First-principles data

RbBaCrF$_{6}$ [No. 74]
functional: r2SCAN+U
n(Rb 4p) per atom summed over filled states: 6.0
occupied Rb 4p band centre relative to the VBM: -8.64 eV
n(Ba 5p) per atom summed over filled states: 5.9
occupied Ba 5p band centre relative to the VBM: -10.18 eV
n(Cr 3d) per atom summed over filled states: 3.9
occupied Cr 3d band centre relative to the VBM: -2.14 eV

Ti$_{2}$RuB$_{2}$ [No. 127]
functional: DFT-r2SCAN
n(Ti 3d) per atom summed over filled states: 2.8
occupied Ti 3d band centre relative to E$_{F}$: -2.66 eV
n(Ru 4d) per atom summed over filled states: 7.2
occupied Ru 4d band centre relative to E$_{F}$: -3.27 eV
n(B 2p) per atom summed over filled states: 2.7
occupied B 2p band centre relative to E$_{F}$: -3.55 eV

MgZn7Ga12 [R-3]
functional: DFT-r2SCAN
n(Zn 3d) per atom summed over filled states: 9.9
occupied Zn 3d band centre relative to E$_{F}$: -7.98 eV
n(Ga 4s) per atom summed over filled states: 1.3
occupied Ga 4s band centre relative to E$_{F}$: -5.94 eV
n(Ga 4p) per atom summed over filled states: 2.3
occupied Ga 4p band centre relative to E$_{F}$: -3.94 eV

SrHgZn2F8 [I-4]
functional: DFT-r2SCAN
n(Hg 5d) per atom summed over filled states: 9.9
occupied Hg 5d band centre relative to the VBM: -3.13 eV
n(Zn 3d) per atom summed over filled states: 9.9
occupied Zn 3d band centre relative to the VBM: -2.63 eV
n(F 2p) per atom summed over filled states: 5.8
occupied F 2p band centre relative to the VBM: -1.96 eV

Li$_{2}$TlGaO$_{4}$ [No. 121]
functional: DFT-r2SCAN
n(Tl 6s) per atom summed over filled states: 0.8
occupied Tl 6s band centre relative to the VBM: -4.87 eV
n(Tl 6p) per atom summed over filled states: 0.8
occupied Tl 6p band centre relative to the VBM: -2.25 eV
n(Ga 4s) per atom summed over filled states: 0.5
occupied Ga 4s band centre relative to the VBM: -4.55 eV

ZnNiAs$_{2}$O$_{7}$ [No. 14]
functional: r2SCAN+U
n(Zn 3d) per atom summed over filled states: 9.9
occupied Zn 3d band centre relative to the VBM: -4.04 eV
n(Ni 3d) per atom summed over filled states: 8.2
occupied Ni 3d band centre relative to the VBM: -2.39 eV
n(As 4s) per atom summed over filled states: 0.5
occupied As 4s band centre relative to the VBM: -9.19 eV

Ca2Rh2ZnSn3 [Cm]
functional: DFT-r2SCAN
n(Rh 4d) per atom summed over filled states: 8.7
occupied Rh 4d band centre relative to E$_{F}$: -2.33 eV
n(Zn 3d) per atom summed over filled states: 10
occupied Zn 3d band centre relative to E$_{F}$: -7.16 eV
n(Sn 5s) per atom summed over filled states: 1.5
occupied Sn 5s band centre relative to E$_{F}$: -7.65 eV

YAu$_{4}$Zn$_{2}$Al [No. 166]
functional: DFT-r2SCAN
n(Y 4d) per atom summed over filled states: 2.3
occupied Y 4d band centre relative to E$_{F}$: -2.54 eV
n(Au 5d) per atom summed over filled states: 9.7
occupied Au 5d band centre relative to E$_{F}$: -5.23 eV
n(Zn 3d) per atom summed over filled states: 10
occupied Zn 3d band centre relative to E$_{F}$: -7.70 eV

Zr$_{3}$NbMn$_{8}$ [No. 8]
functional: DFT-r2SCAN
n(Zr 4d) per atom summed over filled states: 3.2
occupied Zr 4d band centre relative to E$_{F}$: -1.82 eV
n(Nb 4d) per atom summed over filled states: 4.4
occupied Nb 4d band centre relative to E$_{F}$: -1.79 eV
n(Mn 3d) per atom summed over filled states: 5.6
occupied Mn 3d band centre relative to E$_{F}$: -2.83 eV

LaZr2Zn9 [R-3m]
functional: DFT-r2SCAN
n(La 5d) per atom summed over filled states: 3.2
occupied La 5d band centre relative to E$_{F}$: -2.26 eV
n(La 4f) per atom summed over filled states: 0.2
occupied La 4f band centre relative to E$_{F}$: -1.44 eV
n(Zr 4d) per atom summed over filled states: 3.5
occupied Zr 4d band centre relative to E$_{F}$: -1.53 eV

LaAl3Br12 [P3121]
functional: r2SCAN+rVV10
n(La 5d) per atom summed over filled states: 1.6
n(La 4f) per atom summed over filled states: 0.2
occupied La 4f band centre relative to the VBM: -1.61 eV
n(Al 3p) per atom summed over filled states: 1.5
n(Br 4p) per atom summed over filled states: 5.3
occupied Br 4p band centre relative to the VBM: -1.70 eV

IrBi2 intermetallic [P2_1/c]
functional: r2SCAN+rVV10
n(Ir 5d) per atom summed over filled states: 8.2
occupied Ir 5d band centre relative to E$_{F}$: -2.79 eV
n(Bi 6s) per atom summed over filled states: 1.8
occupied Bi 6s band centre relative to E$_{F}$: -11.24 eV
n(Bi 6p) per atom summed over filled states: 3.1
occupied Bi 6p band centre relative to E$_{F}$: -3.29 eV